{"compound": "SiH2I2 adsorbed on Si-terminated TaSi2(10-12) precovered with 15.7 F per nm²", "system": "1.53 nm² cell", "method": "rev-vdW-DF2", "remark": "the surface itself rearranges; it may split as it lands; the layer has a lower arrangement that the search missed; the search may have missed a lower arrangement of the layer; may include a further rebuilding of the surface", "minimum bond length from adsorbed-species iodine to surface silicon [Å]": 3.04, "largest I-Si bond length inside the adsorbate [Å]": 2.51, "Si-H bond length of the adsorbed species [Å]": 1.48}